Sc<sub>2</sub>Co<sub>3</sub>Ga (P6<sub>3</sub>/mmc), (10-10) slab, 8.6 Å film by HISS -> magnetic moment per atom 0.67 μB/atom
VInGa<sub>3</sub> (R-3m) by DFT-PBEsol -> magnetic moment per atom 0.12 μB/atom
SmCo2B2 (I4/mmm) by DFT-HSE06 -> magnetic moment per atom 1.05 μB/atom
PdFeOTe (P4/nmm) by LDA+SOC -> magnetic moment per atom 0.71 μB/atom
MnNi<sub>5</sub>, (10-10) film, about 7 Å thick ({11-20} on the underlying hexagonal axes), with Co for the outermost Ni by DFT-PBEsol -> magnetic moment per atom 1.47 μB/atom
Mn<sub>3</sub>Co<sub>7</sub> (P4/mmm), (101) slab, 7.2 Å film by DFT-HSE06 (remark: not the ground state; doubtful: the run may have ended in a false, metastable or unconverged electronic or spin state) -> magnetic moment per atom 2.39 μB/atom
TiIr2RhAl4 (R-3m), (11-20) surface, 4.3 Å film by DFT-PBEsol (remark: not the ground state) -> magnetic moment per atom 0.00 μB/atom
Rb<sub>2</sub>RhCo<sub>2</sub>S<sub>4</sub> (Fmmm) by DFT-r2SCAN -> magnetic moment per atom 0.33 μB/atom
Pt<sub>2</sub>Co<sub>3</sub>Rh<sub>5</sub>Ni<sub>6</sub> (Fmm2) by DFT-r2SCAN -> magnetic moment per atom 1.01 μB/atom
LaCo<sub>2</sub>AsN (Cmcm), (100) slab, 3.7 Å film by r²SCAN+rVV10 -> magnetic moment per atom 0.43 μB/atom
Cr2Rh3Pt4 (C2/m), (100) surface, 8.1 Å film by DFT-PBEsol (remark: not the ground state) -> magnetic moment per atom 0.36 μB/atom
VZn8 (I4/mmm) by DFT-HSE06 -> magnetic moment per atom 0.24 μB/atom
ScMnGe (P4/nmm) by DFT-r2SCAN -> magnetic moment per atom 1.25 μB/atom
AuCrTe<sub>2</sub> (R-3m), (10-10) slab, 6.8 Å film by optPBE-vdW -> magnetic moment per atom 0.79 μB/atom
double perovskite La<sub>2</sub>NiTiO<sub>6</sub>, (010) slab, 5.5 Å film by WC -> magnetic moment per atom 0.20 μB/atom
NiAu<sub>2</sub>, (001) film, about 13 Å thick, with Ag for the outermost Au by DFT-HSE06 -> magnetic moment per atom 0.33 μB/atom
Mg3ZnV2O8 (R-3m) by DFT-r2SCAN -> magnetic moment per atom 0.14 μB/atom
CrFe<sub>3</sub>Ir<sub>4</sub> (I4/mmm) by DFT (LDA) (remark: doubtful) -> magnetic moment per atom 0.55 μB/atom
Ti<sub>6</sub>CoSe<sub>2</sub> (P-62m), (10-10) slab, 17.8 Å film by DFT-PBEsol -> magnetic moment per atom 0.07 μB/atom
La<sub>3</sub>Mn<sub>2</sub>N<sub>5</sub> (Immm) by DFT-HSE06 (remark: not the ground state) -> magnetic moment per atom 0.80 μB/atom
Mn<sub>4</sub>GaGe (Cmcm) by DFT-HSE06 -> magnetic moment per atom 2.65 μB/atom
IrCo (P-3m1) by DFT-r2SCAN -> magnetic moment per atom 0.98 μB/atom
RbMgMnCl6 (C2), (100) surface, 13.0 Å film by DFT-PBEsol -> magnetic moment per atom 0.44 μB/atom
CoNiCu<sub>2</sub> (P3m1), (11-20) slab, 6.2 Å film by DFT-r2SCAN -> magnetic moment per atom 0.66 μB/atom